DFT results

Sn₂CuZr [No. 129], (001)-oriented surface, terminated by 2 Sn over Zr and, on the other side, terminated by Zr over Sn by r2SCAN meta-GGA → mean surface energy 1.17 J/m², mean tensile surface stress averaged over directions 0.0 N/m
Ti3Mn2In [P4/mmm], (001) surface, ending in Ti over Mn and, on the other side, ending in In over Ti by r2SCAN meta-GGA → mean surface energy 1.50 J/m², mean tensile surface stress averaged over directions 2.8 N/m
In₄Pt₃Sr₂ [No. 189], (112̄0)-oriented surface, terminated by 2 In over 2 Sr and, on the other side, terminated by Sr₂In over 2 In by r2SCAN meta-GGA → mean surface energy 0.90 J/m², mean tensile surface stress averaged over directions 0.8 N/m
YMnRuSi2 [I-4m2], (103) surface, ending in half a plane of Mn over Si and, on the other side, ending in half a plane of Mn over Ru by r2SCAN meta-GGA → mean surface energy 1.87 J/m², mean tensile surface stress averaged over directions 1.1 N/m
La2PdCu [Amm2], (001) surface, ending in La over Pd and, on the other side, ending in La over Cu by r2SCAN meta-GGA → mean surface energy 0.69 J/m², mean tensile surface stress averaged over directions 1.2 N/m
SrNi2Ge [P63/mmc], (10-10) surface, ending in SrNi2 over SrNi2 and, on the other side, ending in 2 Ge over SrNi2 by r2SCAN meta-GGA → mean surface energy 1.41 J/m², mean tensile surface stress averaged over directions 0.0 N/m
Sr2PdZn3Ga4 [P-4m2], (100) surface, ending in SrPdZnGa2 over SrZn2Ga2 and, on the other side, ending in SrZn2Ga2 over SrPdZnGa2 by r2SCAN meta-GGA → mean surface energy 0.93 J/m², mean tensile surface stress averaged over directions 1.2 N/m
CdZnSe2 [P3m1], (10-12) surface, ending in half a plane of Zn over Se and, on the other side, ending in half a plane of Zn over CdSe by r2SCAN+rVV10 → mean surface energy 0.63 J/m², filled surface states above valence top 0.58 eV, mean tensile surface stress averaged over directions 0.0 N/m